Formula & Space group & Case & Theory & Remark & Result & experimental value \\
\hline
C12H24N2S2 & P-1, triclinic & at 3 GPa & LDA & - & mean electron effective mass 3.18 m_e & - \\
TiNaSe4 & P21/c, monoclinic & biaxially strained by +3% in the (010) plane & PET-MAD-S 1.6 (machine-learned potential) & - & energy relative to the unstrained cell 7.298 meV/atom; mean in-plane stress, positive in tension 1.538 GPa & - \\
O1-nickel(IV) oxide & P-3m1, trigonal & - & LDA & - & shear modulus (Hill average) 57.65 GPa; Young's modulus (Hill average) 145.9 GPa; elastic constant C11 396.6 GPa; elastic constant C12 115.8 GPa; elastic constant C13 41.27 GPa & - \\
RbCl2 & I4/mmm & +3% biaxial strain in the (110) plane, other dimensions held & r2SCAN+D3(BJ) & - & hole mass (harmonic mean over directions) 1.260 m_e; energy relative to the unstrained cell 5.039 meV/atom; mean in-plane stress, positive in tension 0.728 GPa & - \\
LaFe4Al8 & I4/mmm & -1.5% biaxial strain in the (001) plane & PBEsol & - & net magnetic moment 0.41 μB/atom & - \\
BiCsF4 & C2, monoclinic & - & r2SCAN & - & volume 20.4 Å³/atom & - \\
TlRhFeHf & F-43m, cubic & - & PBEsol & - & density of states within about 0.2 eV of the Fermi level 0.299 states/eV per atom; mean Fermi velocity 2.768 10⁵ m/s; shear modulus (Hill average) 81.00 GPa; Young's modulus (Hill average) 212.5 GPa; elastic constant C11 269.9 GPa; elastic constant C12 147.4 GPa & - \\
FeLa2LiO6 & R-3, rhombohedral & (11-20) biaxial strain, ε∥ = -3%, ε⊥ = 0 & r2SCAN+rVV10 & not the ground state; doubtful & mean electron effective mass 1.29 m_e & - \\
C6H3Cl2NO2 & P21/m & at 4 GPa & AM05 & - & mean electron effective mass 1.95 m_e & - \\
HgPb2Sn2Se5 & Cm, monoclinic & - & PBEsol & - & volume 26.6 Å³/atom & - \\
ZnMn3La2Ge4 & P-4m2, tetragonal & - & SevenNet-l3i5 (machine-learned potential) & - & lowest optical phonon at the zone centre (negative if imaginary) 58.39 cm⁻¹ & - \\
ZrSrP2O8 & P-3m1, trigonal & - & LDA+U & doubtful & hole mass (harmonic mean over directions) 2.232 m_e & - \\
WAs2 (tungsten diarsenide) & I4/mcm, tetragonal & at the lattice parameters of WSb2 & r2SCAN & - & mean distance to the nearest neighbour 2.856 Å; mean distance from the As site to its 5 nearest neighbours 2.883 Å & - \\
CuS (copper(II) sulphide) & R3m, rhombohedral & - & PBEsol & - & density of states within about 0.2 eV of the Fermi level 0.743 states/eV per atom & - \\
C8H14O4 & P1, triclinic & at 2 GPa & SOGGA11 & doubtful & mean electron effective mass 9.25 m_e & - \\
8H-SiC & P63mc & -2.4% biaxial strain in the (11-20) plane, other dimensions held & GFN1-xTB (tight binding) & - & mean electron effective mass 0.53 m_e & unstrained SiC (phase not stated): electron mass 0.6 m_e (mean value) \\